crystal; space group; system; lab value; method; result
tetragonal Mn₃FeCo₄; No. 123; -; -; r2SCAN meta-GGA; E_form -0.16 eV per atom
Y9Co8Ga2Al5; Pm; (001) surface; -; r2SCAN meta-GGA; surface energy per unit area 1.26 J/m²
LiScCo2Sn2; P-3m1; -; -; r2SCAN meta-GGA; E_form -0.24 eV per atom
Nb31VGe15B; Cm; -; -; r2SCAN meta-GGA; volume per atom 16.9 Å^3/atom
orthorhombic CsRe₂O₆; No. 65; -; -; r2SCAN meta-GGA; bulk elastic modulus 97 GPa
tetragonal La₂AlBN₄; No. 82; -; -; HSE06 hybrid DFT; E_form -1.01 eV per atom
orthorhombic thallium indium disulfide; No. 19; -; TlInS2 (C2/c): band gap 2.2 eV (indirect); evGW0; calculated E_g 2.91 eV
rhombohedral Sb₄Te; No. 166; -; -; r²SCAN+D4; E_form -0.01 eV per atom
CrB-type vanadium monoboride; -; -; -; r2SCAN meta-GGA; "lowest principal value of ρ_e-ph at room temperature from the r2SCAN functional 8.84 micro-ohm cm; ratio of the largest to the smallest principal resistivity calculated with r2SCAN 1.52; electrical resistivity due to phonon scattering at 77 K, calculated with Ziman's formula and the r2SCAN functional 0.36 micro-ohm cm; phonon-limited temperature coefficient of resistivity α (r2SCAN, 300 K) 0.494 % per K; electron transport lifetime τ_tr at room temperature (Drude model, r2SCAN) 28.2 fs; ħω_p (r²SCAN) 4.15 eV"
tetragonal NaGdRu₃Si₂As; No. 129; -; -; r2SCAN meta-GGA; "ρ 7.24 g/cm^3; energy relative to the most stable decomposition products 28 meV/atom; cohesion energy 5.30 eV per atom; total DOS at the Fermi energy 0.39 per eV per atom"
Sc6SiS5; C2/m; -; -; r2SCAN meta-GGA; magnetic moment per atom 0.00 Bohr magnetons per atom
trigonal YZn₂AuO₄; No. 164; -; -; r2SCAN meta-GGA; E_form -2.01 eV per atom
monoclinic AgScV₂O₇; No. 14; (100) surface, slab: large; -; the study of adsorption in HSE06+D4 (starting from r²SCAN's structures); ΔE_ads(H₂O) at the HSE06-D4 level -1.13 eV
cubic Ti₆NiPd; No. 200; -; -; DFT (PBEsol); "ρ 6.25 g/cm^3; energy relative to the most stable decomposition products 14 meV/atom; total DOS at the Fermi energy 1.18 per eV per atom"
Ga2Si2O7; C2/c; -; -; HSE06 hybrid DFT; "calculated direct band gap 5.98 eV; calculated band gap with SOC 5.98 eV"
RhSi; Pnma; -; RhSi (phase not stated): plasma energy 1.4 eV (single crystal, unscreened, approximate, optical reflectivity); r²SCAN, from the Fermi surface; mean plasma energy ħω_p 2.50 eV
triclinic Ag₇MnTiV₇O₈F₃₂; No. 1; -; -; r2SCAN meta-GGA; bulk elastic modulus 33 GPa
hexagonal Ti₄WC₄N; No. 194; -; -; r2SCAN meta-GGA; volume per atom 10.0 Å^3/atom
monoclinic CuS₄O₁₃; No. 15; -; -; r²SCAN+U+rVV10; volume per atom 12.3 Å^3/atom
tetragonal Li₂BaGeS₄; No. 121; -; -; PBE0; E_form -1.41 eV per atom
monoclinic Bi₂BeTa₂O₉; No. 9; Cuᵢ; -; r²SCAN, against HSE06's band edges; "donor level below the CBM 0.76 eV; acceptor transition level relative to the valence band maximum 3.39 eV; depth of the defect's deepest level from the nearer band edge 1.42 eV"
rhombohedral Cs₂RaO₂; No. 166; -; -; r²SCAN+rVV10; E_form -1.75 eV per atom
orthorhombic Os₂IrP₆; No. 58; -; -; r2SCAN meta-GGA; "ρ 9.36 g/cm^3; energy relative to the most stable decomposition products 71 meV/atom; cohesion energy 5.46 eV per atom; total DOS at the Fermi energy 0.30 per eV per atom"
Zn8Ga4TaSb3N16; P-4; -; -; r2SCAN meta-GGA; magnetic moment per atom 0.00 Bohr magnetons per atom